Calculated properties

* MgMnTeO6 (space group P312): r2SCAN+U net magnetic moment μ 0.00 μ_B/atom